Formula; Symmetry; Theory; Remark; Result
CuRbO; No. 139; Kwant, on bands from HSE06 with spin-orbit coupling; -; "tunnelling resistance at zero bias 3.83 log₁₀ of Ω cm²; tunnelling current at a reverse bias of 0.3 V -1.1 log₁₀ of A/cm²"
stishovite (silica); -; Kwant, on bands from HSE06 with spin-orbit coupling; or more; tunnelling resistance at zero bias 5 log₁₀ of Ω cm²
Mg2OS; Pmmn; Kwant, on bands from HSE06 with spin-orbit coupling; or more; tunnelling resistance at zero bias 5 log₁₀ of Ω cm²
In6PtGe2O9; No. 225; Kwant, on bands from HSE06 with spin-orbit coupling; or more, for an indirect gap, without phonons; tunnelling resistance at zero bias 5 log₁₀ of Ω cm²